When the F–W pair (neutral atoms, isolated) (lowest electronic state found, spin-unrestricted) is calculated with scalar-relativistic ωB97M-V (remark: unlike r2SCAN's), the net number of unpaired spins (1.6 Å apart) is 3.
When V_O–H complex near the a-HfO$_2$/a-In$_3$GaZn$_2$O$_8$ interface (0.0 Å into the amorphous HfO2 from interface 2) is calculated with r2SCAN (remark: one site in one model; the passivant doesn't stay bonded at the defect; this method missed its lab check), the O-H bond length (charge state +3) is 0.991 Å, the harmonic O-H stretch wavenumber (charge state +3) is 3173 cm-1, the anharmonic O-H stretch wavenumber (charge state +3) is 2808 cm-1, the harmonic O-D stretch wavenumber (charge state +3) is 2310 cm-1 and the anharmonic O-D stretch wavenumber (charge state +3) is 2120 cm-1.
We ran RPBE on rescaled r2SCAN geometries on an unsupported (110) film with a thickness of 1.9 nm, made of ruthenium aluminide (RuAl) (Pm$\bar{3}$m) (9 atomic layers) (remark: this method missed its lab check on elements' work functions) and found that its work function is 4.59 eV.
We ran LDA on SrTiO$_3$ crystallized in a perovskite lattice ((001) film clamped to the lattice of SrVO3, space group I4cm, pseudocubic axes a ≤ b) (remark: not checked against measurements) and found that its lattice constant a is 3.776 Å, its lattice constant b is 3.776 Å, its lattice constant c is 3.937 Å, its volume per formula unit is 56.14 Å³ and its mean bond angle at the anions that join octahedra is 168.5 degrees.
We ran CCSD(T)//PBE0-D3(BJ) on the gas-phase reaction Al(CH3CH(CH2)CH3)I2 → Al(CH3)I2 + CH3CHCH2 (remark: the same calculation in ωB97M-V missed its lab check on main-group barriers) and found that its activation enthalpy at 298 K (one step) is 153.7 kJ/mol.
When Ag-doped Ir(100) (one substitutional dopant, site 1.8 Å below the surface) is calculated with r2SCAN+rVV10 on rescaled rev-vdW-DF2 geometries (remark: the same calculation in rev-vdW-DF2 missed its lab check on pure metals; the real surface reconstructs, unlike this one), the substitution energy (Ag taken from solid Ag, Ir returned to solid Ir) is 1.76 eV and the segregation energy (from the like site 3.8 Å deep, negative if this site is favored) is 0.35 eV.
We ran rev-vdW-DF2 on the reaction Si3H8* → SiH3SiHSiH3* + H* on Ru/Si-terminated CsCl-type RuSi(110) precovered with 1.2 dmbd per nm² (1.7 nm² cell, dmbd: 2,3-dimethylbutadiene) (remark: this method missed its lab check on clean surfaces' barriers; a bond is so stretched that an adsorbate may be little more than its pieces; an adsorbed state may be short-lived; the surface itself rearranges) and found that its reverse activation barrier from the separately adsorbed products is 0.21 eV.
We ran HISS on nitrogen incorporated in place of oxygen in an amorphous oxide of In, Ga and Zn in the atomic ratio 3:1:1 (at an O site originally bonded to Zn at 1.96 Å, Zn at 2.06 Å, In at 2.08 Å, Zn at 2.14 Å) (remark: a learned potential made the glass; not checked against measurements, and a related check on crystals missed; a single hole may be bound too weakly; one site in one model) and found that its effective correlation energy U is 0.73 eV.
When the etch step (*NH)2(*O)SiF + HF(g) → (*NH)2SiF2 + *OH (HF breaking the Si-O back bond) on amorphous Si$_2$N$_2$O with NH$_2$, OH and NH surface densities of 1.7, 3.4 and 3.4 nm⁻², respectively (at the Si that starts bonded to F at 1.59, O at 1.64, N at 1.69 and N at 1.71 Å, whose 1.64 Å bond breaks, 1.18 nm² cell) is calculated with r2SCAN+rVV10 (remark: its edge-sharing tetrahedra may be unusually reactive; one patch of a glass that a learned potential made; one site of one small amorphous model; the surface is metastable, as it has a lower form), the length of the new Si-F bond in the product is 1.59 Å and the length of the new O-H bond in the product is 0.97 Å.
We ran RPBE//rev-vdW-DF2 on the reaction Ru(acac)3(g) + 3/2 CH3OH(g) → Ru(s) + 6 C2H4(g) + 3 CO2(g) + 3/2 HCHO(g) (acac: acetylacetonate) (remark: this method missed its lab check, putting depositions too far uphill) and found that its electronic reaction energy is 2.26 eV, its reaction free energy with each gas at 1 bar (200 °C) is -4.29 eV, its reaction free energy with each gas at 1 bar (300 °C) is -5.51 eV and its reaction free energy with each gas at 1 bar (400 °C) is -6.72 eV.
When the gas-phase dissociation SiH3(iPr-amd)⁻ → SiH3⁻ + iPr-amd (iPr-amd: N,N'-diisopropylacetamidinato) is calculated with ωB97M-V//ωB97X-D3(BJ) (remark: not checked against measurements; the ion is at best metastable; a dipole-bound anion wouldn't show in this basis), the dissociation energy at 0 K is 1.74 eV.
We ran PBEsol on r2SCAN geometries on an additional K atom in porous low-k organosilicate (SiCOH) containing two CH3 groups for every three Si (mean over cells' lowest sites) (remark: not checked against measurements; the glass is a bond-switching model; charge or spin leaves the guest in some cells) and found that its transition level above valence band (+1/0) is 4.92 eV.